Calculated properties

| formula | space group | case | method | remark | result |
|---|---|---|---|---|---|
| beta-gallium sesquioxide | - | complex of a H interstitial and Ga-site Ca (H_i–Ca_Ga), lowest-energy configuration for each charge state | DD-r2SCAN | not checked against measurements | ε(0/1+) − Ev 1.23 eV; pressure coefficient of the (+1/0) charge transition level with respect to the valence band edge -6 meV/GPa; d[EC − ε(+1/0)]/dP 51 meV/GPa |
| Zr_i in amorphous Si3N4 | - | averaged over the lowest-energy site in each cell | PBEsol on r2SCAN geometries | not checked against measurements; a learned potential made the glass; the guest binds to a flaw of the glass in some cells | ε(0/2+) − Ev 1.19 eV |
| alpha-aluminum(III) oxide | R-3c, no. 167 | O-site N (N_O), total magnetization (μB): 1 for q = +2, 0 for q = +1 | DD-r2SCAN | the spin is unsure | ε(1+/2+) − Ev 2.23 eV; Ec − ε(1+/2+) 7.92 eV |
| CdI2-type hafnium(IV) sulfide | - | S-site I (I_S) | r2SCAN+rVV10 with HSE06 band edges + a hydrogenic model with r2SCAN's band mass | this method missed its lab check | ε(0/1+) − Ev 1.83 eV; donor ionization energy (0/1+) 0.02 eV |
| quartz (silicon(IV) oxide) | P3221, no. 154 | Si-site Ag (Ag_Si), total magnetization (μB): 1 for q = 0, 0 for q = -1 | r2SCAN | this method missed its lab check | acceptor ionization energy (1−/0) 1.72 eV; Ec − ε(1−/0) 4.89 eV |
| HfZrO4 | Cmmm | Pt on Hf's site | G₀W₀@r2SCAN + r2SCAN relaxation energies | spin-orbit coupling matters here, and is left out; less sure for a partly filled d or f shell; a charge may not be stable; the host's gap may be too narrow; not converged with the cell's size; not checked against measurements | acceptor ionization energy (1−/0) 3.42 eV; ε(2−/1−) − Ev 3.51 eV |
| silicon carbodiimide nitride (Si2CN4) | Aea2, no. 41 | C-site Re (Re_C) | HSE06 | spin-orbit coupling matters here, and is left out; less sure for a partly filled d or f shell; the host's gap may be too narrow | ε(1+/2+) − Ev 0.83 eV; Ec − ε(1+/2+) 4.95 eV |
| ordered In0.5Al0.5P | P-4m2, no. 115 | Si interstitial (Si_i) | r2SCAN with HSE06 band edges | a lower state may be missing; an unsure finite-size correction; a charge may not be stable | ε(2+/3+) − Ev 0.32 eV; Ec − ε(2+/3+) 1.95 eV |
| ordered Mg0.5Zn0.5Se | P-4m2, no. 115 | Zn-site Pt (Pt_Zn), ordered alloy | G₀W₀@r2SCAN + r2SCAN+rVV10 relaxation energies | spin-orbit coupling matters here, and is left out; less sure for a partly filled d or f shell; the host's gap may be too narrow; not converged with the cell's size; not checked against measurements | ε(2−/1−) − Ev 2.76 eV |
| 4H-carborundum | - | complex of a missing C atom and Si-site Sc (v_C–Sc_Si), lowest-energy configuration for each charge state | DD-r2SCAN | not checked against measurements | ε(0/1+) − Ev 1.61 eV; pressure coefficient of the (+1/0) charge transition level with respect to the valence band edge 0 meV/GPa; d[EC − ε(+1/0)]/dP 3 meV/GPa |
| cubic lanthanum sesquioxide | Ia-3, no. 206 | P interstitial (P_i) | HSE06 | a lower state may be missing; r2SCAN misplaces the host's 4f levels; the host's gap may be too narrow; this method missed its lab check | ε(1+/3+) − Ev 3.16 eV; Ec − ε(1+/3+) 1.79 eV; ε(1−/1+) − Ev 3.34 eV; Ec − ε(1−/1+) 1.61 eV; ε(3−/1−) − Ev 3.63 eV; Ec − ε(3−/1−) 1.32 eV |
| ordered AlSb0.5As0.5 | P-4m2, no. 115 | Al-site Pb (Pb_Al), ordered alloy | r2SCAN+rVV10 with HSE06 band edges | spin-orbit coupling matters here, and is left out; this method missed its lab check | ε(0/1+) − Ev 1.01 eV; donor ionization energy (0/1+) 0.32 eV |